Calculated properties

Compound  Space group  Theory  Heat of formation [eV/atom]
Li2Zr2CoIrSn2  P-4m2, No. 115  r²SCAN  -0.64